DFT results

## TaNi5Zn2 in I4/mmm, (001) surface
the study of adsorption in HSE06 (starting from r2SCAN's structures) results
H adsorption energy (HSE06): -0.60 eV
HSE06 adsorption energy of CO: -1.638 eV
HSE06-calculated ΔE_H* − ΔE_CO*: 1.04 eV